Within r2SCAN meta-GGA, EuFe4Al8 (I4/mmm) is found to have a resistivity times mean free path along worst axis of 23.2 ×10⁻¹⁶ Ω m² and a spin polarisation of current of 27 %. Nb$_{2}$SnC (niobium tin carbide) (C2/m) was studied in r2SCAN meta-GGA, where its resistivity times mean free path along worst axis equals 16.9 ×10⁻¹⁶ Ω m². ScZr2Zn (P4mm) was studied in r2SCAN meta-GGA, where its resistivity times mean free path along worst axis equals 38.3 ×10⁻¹⁶ Ω m² and its spin polarisation of current equals 18 %. Within r2SCAN+rVV10, ZrSbSe$_{4}$ (C2/m) is found to have a resistivity times mean free path along worst axis of 149 ×10⁻¹⁶ Ω m². Within r2SCAN meta-GGA, La4Ir2Au5 (P2/m) is found to have a resistivity times mean free path along worst axis of 39.4 ×10⁻¹⁶ Ω m². Within r2SCAN meta-GGA, Y$_{3}$PdIn$_{3}$Ge$_{2}$ (P$\bar{6}$2m) is found to have a resistivity times mean free path along worst axis of 25.8 ×10⁻¹⁶ Ω m². Within r2SCAN meta-GGA, Ce3Al (P63/mmc) is found to have a resistivity times mean free path along worst axis of 44.1 ×10⁻¹⁶ Ω m². Rh2FeSn (I4/mmm) was studied in r2SCAN meta-GGA, where its resistivity times mean free path along worst axis equals 23.2 ×10⁻¹⁶ Ω m² and its spin polarisation of current equals 69 %.